Calculated properties

OH adsorbed on the clean Ir(111) surface, associative (non-dissociative) adsorption at 0.98 nm⁻² by rev-vdW-DF2 => minimum O-Ir distance between adsorbate O and surface Ir 2.15 Å